Computed values

Q: What does GGA-PBEsol give for Ni2LaBaAs2 [P-3m1]?
A: The minimum optical phonon frequency ω_min at the Γ point (imaginary modes negative) is 72.81 1/cm.

Q: What does GGA-PBEsol give for Ir8Nb [I4/mmm]?
A: The minimum optical phonon frequency ω_min at the Γ point (imaginary modes negative) is 111.1 1/cm.

Task: estimate the rVV10 result for Pd2PtTe3Se3 [R3].
Answer: minimum optical phonon frequency ω_min at the Γ point (imaginary modes negative) 82.57 1/cm

Task: estimate the GGA-PBEsol result for GaZn2Y [P63/mmc].
Answer: minimum optical phonon frequency ω_min at the Γ point (imaginary modes negative) 85.05 1/cm

Task: estimate the GGA-PBEsol result for Zn2Hg2MgSe5 [I-4m2].
Answer: minimum optical phonon frequency ω_min at the Γ point (imaginary modes negative) 21.94 1/cm

Q: What does GGA-PBEsol give for Ti5InBi2 [I4/mcm]?
A: The minimum optical phonon frequency ω_min at the Γ point (imaginary modes negative) is 38.07 1/cm.

Q: What does r²SCAN give for AlCo4Ti5 [P4/mmm] (remark: doubtful: it relaxed to a cell whose proportions differ from the given one's by over 8%)?
A: The minimum optical phonon frequency ω_min at the Γ point (imaginary modes negative) is 83.67 1/cm.

Task: estimate the GGA-PBEsol result for La3NTeSe [P21/m].
Answer: minimum optical phonon frequency ω_min at the Γ point (imaginary modes negative) 37.81 1/cm

Q: What does GGA-PBEsol give for Zn6CuZr2 [P-3m1]?
A: The minimum optical phonon frequency ω_min at the Γ point (imaginary modes negative) is 89.10 1/cm.

Task: estimate the SevenNet-l3i5 (machine-learned potential) result for MgCdSSe [Pm].
Answer: minimum optical phonon frequency ω_min at the Γ point (imaginary modes negative) 44.71 1/cm

Q: What does GGA-PBEsol give for Al2SrBa [Cmcm]?
A: The minimum optical phonon frequency ω_min at the Γ point (imaginary modes negative) is 56.01 1/cm.

Q: What does rVV10 give for GeSeTe [P21/m]?
A: The minimum optical phonon frequency ω_min at the Γ point (imaginary modes negative) is 50.24 1/cm.

Task: estimate the SevenNet-l3i5 (machine-learned potential) result for Co4FeGe [C2/m].
Answer: minimum optical phonon frequency ω_min at the Γ point (imaginary modes negative) 94.36 1/cm

Q: What does MEAM (force field) give for Ni3Ti [I4/mmm]?
A: The minimum optical phonon frequency ω_min at the Γ point (imaginary modes negative) is 146.3 1/cm.

Task: estimate the GGA-PBEsol result for In2GaNSb2 [P3m1].
Answer: minimum optical phonon frequency ω_min at the Γ point (imaginary modes negative) 30.00 1/cm

Q: What does PET-OMAD-S+D3(BJ) (machine-learned potential) give for GaCuBeSe3 [Cm]?
A: The minimum optical phonon frequency ω_min at the Γ point (imaginary modes negative) is 63.99 1/cm.

Task: estimate the GGA-PBEsol result for CoRuTiGe [F-43m].
Answer: minimum optical phonon frequency ω_min at the Γ point (imaginary modes negative) 199.3 1/cm

Q: What does MACE-MPA-0 (machine-learned potential) give for GaZnAg2Sc4 [R-3m]?
A: The minimum optical phonon frequency ω_min at the Γ point (imaginary modes negative) is 57.59 1/cm.

Q: What does rigid-ion Morse (force field) give for Sn2Mg2GeO8 [C2/m]?
A: The minimum optical phonon frequency ω_min at the Γ point (imaginary modes negative) is 81.26 1/cm.

Task: estimate the MACE-MPA-0 (machine-learned potential) result for Al2Cu5 [R-3m].
Answer: minimum optical phonon frequency ω_min at the Γ point (imaginary modes negative) 54.41 1/cm

Task: estimate the SevenNet-0 (machine-learned potential) result for Ir2Cu3Al3 [P3m1].
Answer: minimum optical phonon frequency ω_min at the Γ point (imaginary modes negative) 42.41 1/cm

Q: What does PET-MAD-S 1.6 (machine-learned potential) give for Nb5SiAs2 [I4/mcm]?
A: The minimum optical phonon frequency ω_min at the Γ point (imaginary modes negative) is 70.72 1/cm.

Q: What does PET-OMAD-S (machine-learned potential) give for Al2GaIn2As5 [Imm2]?
A: The minimum optical phonon frequency ω_min at the Γ point (imaginary modes negative) is 43.51 1/cm.

Task: estimate the MACE-MPA-0+D3(BJ) (machine-learned potential) result for CdIn2GeAs4 [I-42m].
Answer: minimum optical phonon frequency ω_min at the Γ point (imaginary modes negative) 41.56 1/cm

Q: What does PET-OMAD-S (machine-learned potential) give for Sn8AgPd2 [C2/m]?
A: The minimum optical phonon frequency ω_min at the Γ point (imaginary modes negative) is 17.72 1/cm.

Task: estimate the PET-MAD-S 1.6 (machine-learned potential) result for Cs2SiH6 [Fm-3m].
Answer: minimum optical phonon frequency ω_min at the Γ point (imaginary modes negative) 69.23 1/cm

Q: What does MEAM (force field) give for NiFe3Mn [R3m]?
A: The minimum optical phonon frequency ω_min at the Γ point (imaginary modes negative) is 63.17 1/cm.

Task: estimate the GGA-PBEsol result for Cu4Ag5 [I4/mmm].
Answer: minimum optical phonon frequency ω_min at the Γ point (imaginary modes negative) 50.76 1/cm

Q: What does GGA-PBEsol give for CuIrMg3 [Cmcm]?
A: The minimum optical phonon frequency ω_min at the Γ point (imaginary modes negative) is 41.68 1/cm.

Q: What does SevenNet-l3i5 (machine-learned potential) give for La3PdZn [C2/m]?
A: The minimum optical phonon frequency ω_min at the Γ point (imaginary modes negative) is 13.97 1/cm.

Q: What does PET-OMat-S (machine-learned potential) give for NiRb2Cl5 [I4mm]?
A: The minimum optical phonon frequency ω_min at the Γ point (imaginary modes negative) is 40.54 1/cm.

Q: What does EAM (force field) give for PtCo2Mo [I-4m2]?
A: The minimum optical phonon frequency ω_min at the Γ point (imaginary modes negative) is 142.7 1/cm.